DFT results

1. pristine Ru(0001) compared to a-SiO2 with a surface OH density of 4.1 per nm², initial uptake of Co(CO)3(NO) with no inhibitor, precursor pressure at the surface 10 Pa: transition-state theory on r²SCAN+rVV10 (no better than guessing on published processes) (remark: this method missed its lab check on sticking probabilities; first steps on ideal surfaces, not a film's selectivity; one patch of a glass that a learned potential made; the slab has a lower form; this approach missed its lab check on selectivity; uptake on Ru(0001) may be too high) base-10 logarithm of the uptake rate on Ru(0001) relative to SiO2 at 150 °C 14.7, base-10 logarithm of the uptake rate on Ru(0001) relative to SiO2 at 250 °C 12.6, base-10 logarithm of the uptake rate on Ru(0001) relative to SiO2 at 350 °C 11.0